Computed values

With r²SCAN+rVV10, we obtain for SnGe2As3 [Cm] (remark: doubtful: it includes the strain energy of another functional's geometry) a mixing energy relative to GeAs and SnAs in the C2/m structure of 15.63 meV/atom.
Calculations on ordered Sn0.5Ge0.5As [Cm] with PBEsol+D3(BJ) (remark: doubtful: it includes the strain energy of another functional's geometry) yield a mixing energy relative to GeAs and SnAs in the C2/m structure of 11.28 meV/atom.